DFT results

NaLi2AcP2 (space group P-3m1)
functional: PBEsol
direction-averaged hole mass m_h (harmonic mean): 0.440 m_0
shear modulus (VRH average): 42.23 GPa
Young's modulus E in the Hill approximation: 100.0 GPa
C11: 113.2 GPa
C12: 25.45 GPa

KHgBiBr3Cl3 (space group P1)
functional: r2SCAN
remark: doubtful: two programs disagree under PBEsol
direction-averaged hole mass m_h (harmonic mean): 2.779 m_0

AlPOS3 (space group P1)
functional: PBEsol
remark: doubtful: two programs disagree under PBEsol
direction-averaged hole mass m_h (harmonic mean): 1.383 m_0

Ni2VPO7 (space group Cm)
functional: r2SCAN
remark: doubtful
direction-averaged hole mass m_h (harmonic mean): 5.241 m_0

Sr2Y2AgAuSe6 (space group Amm2)
functional: r2SCAN
direction-averaged hole mass m_h (harmonic mean): 0.457 m_0
highest Γ-point phonon frequency of the simulation cell: 191.0 cm⁻¹
mixing enthalpy with respect to Cmcm SrYAgSe3 and Cmcm SrYAuSe3: -0.552 meV atom⁻¹

CaLaZnSbO6 (space group Cm)
functional: PBEsol
remark: doubtful
direction-averaged hole mass m_h (harmonic mean): 0.988 m_0

CdZn4S4Se (space group I-4m2)
functional: MS2
direction-averaged hole mass m_h (harmonic mean): 0.378 m_0

CuS2Cl (space group C222_1)
functional: LDA
direction-averaged hole mass m_h (harmonic mean): 1.058 m_0
highest Γ-point phonon frequency of the simulation cell: 641.5 cm⁻¹

AgCuZnSiSe4 (space group I-4)
functional: LDA
direction-averaged hole mass m_h (harmonic mean): 0.806 m_0

As2Se5 (space group Fdd2)
functional: optB88-vdW
direction-averaged hole mass m_h (harmonic mean): 1.902 m_0

Cs2RbBi3Te2SSe3 (space group P1)
functional: PBEsol
remark: doubtful
direction-averaged hole mass m_h (harmonic mean): 0.734 m_0

CaCdAsH (space group P63mc)
functional: PBEsol+D3(BJ)-ATM
direction-averaged hole mass m_h (harmonic mean): 0.420 m_0
shear modulus (VRH average): 37.00 GPa
Young's modulus E in the Hill approximation: 91.01 GPa
C11: 111.0 GPa
C12: 37.86 GPa